Calculated properties

Within perturbation theory (r2SCAN), Hg$_2$MgS$_3$ (Imm2) is found to have an electronic permittivity, as AMSET was given it of 6.5.